compound, theory, remark, migration activation energy E_m of interstitial(cy) Se parallel to [001] [eV]
Se diffusion along the Σ5 (310)[001] symmetric tilt grain boundary in fcc Ag, DFT (r2SCAN), this method missed its lab check; may depend on the cell's width, 0.35